Simulation summary

## SiGe [P3m1], -0.8% biaxial strain in the (0001) plane
GFN1-xTB (tight binding) results
calculated band-gap energy: 0.17 eV
experiment: Si0.5Ge0.5 (alloy, amorphous): optical gap 1.45 eV (film, hydrogenated a-Si,Ge:H, about 50 at.% Ge, glow discharge, Tauc plot)

## CdO6Si2Sn [C2/c, #15]
PBEsol results
calculated band-gap energy: 2.99 eV